## tetragonal YOF (P4/nmm)
r2SCAN results
valence-band separation E<sub>v1</sub> − E<sub>v2</sub>: 0.20 eV

## Sr<sub>2</sub>BiInO<sub>6</sub> (P2<sub>1</sub>/c, no. 14)
r2SCAN results
valence-band separation E<sub>v1</sub> − E<sub>v2</sub>: 0.00 eV

## BaSb2O6 (P-31m)
r2SCAN results
valence-band separation E<sub>v1</sub> − E<sub>v2</sub>: 0.01 eV

## Ca<sub>2</sub>BiAt (R-3m, no. 166)
r²SCAN+rVV10 results
valence-band separation E<sub>v1</sub> − E<sub>v2</sub>: 0.00 eV

## YCuMgSe<sub>3</sub> (Cmcm, no. 63)
r2SCAN results
valence-band separation E<sub>v1</sub> − E<sub>v2</sub>: 0.07 eV

## C<sub>12</sub>H<sub>12</sub>O<sub>6</sub>P<sub>2</sub> (P2<sub>1</sub>/c, no. 14)
r²SCAN+rVV10 results
valence-band separation E<sub>v1</sub> − E<sub>v2</sub>: 0.12 eV

## K<sub>2</sub>(OH)Cl (P2<sub>1</sub>/m, no. 11)
r2SCAN results
valence-band separation E<sub>v1</sub> − E<sub>v2</sub>: 0.00 eV

## Rb<sub>4</sub>SnO<sub>3</sub> (Cc, no. 9)
r²SCAN+rVV10 results
valence-band separation E<sub>v1</sub> − E<sub>v2</sub>: 0.09 eV

## Ca5Ta4O15 (P-3c1)
r2SCAN results
valence-band separation E<sub>v1</sub> − E<sub>v2</sub>: 0.00 eV

## C15H12N4OS (P-1)
r²SCAN+rVV10 results
valence-band separation E<sub>v1</sub> − E<sub>v2</sub>: 0.28 eV

## Na2BaSnO4 (I-42m)
r2SCAN results
valence-band separation E<sub>v1</sub> − E<sub>v2</sub>: 0.06 eV

## C<sub>18</sub>H<sub>17</sub>N<sub>3</sub>S<sub>2</sub> (P2<sub>1</sub>, no. 4)
r²SCAN+rVV10 results
valence-band separation E<sub>v1</sub> − E<sub>v2</sub>: 0.00 eV

## SrInAsO (P6<sub>3</sub>mc, no. 186)
r2SCAN results
valence-band separation E<sub>v1</sub> − E<sub>v2</sub>: 0.00 eV

## BaSr4Ti5O15 (P4/mmm)
r2SCAN results
valence-band separation E<sub>v1</sub> − E<sub>v2</sub>: 0.00 eV

## K3Tl3SnO8 (R-3m)
r2SCAN results
valence-band separation E<sub>v1</sub> − E<sub>v2</sub>: 0.03 eV

## magnesium sulphide (R3m, no. 160)
r2SCAN results
valence-band separation E<sub>v1</sub> − E<sub>v2</sub>: 0.00 eV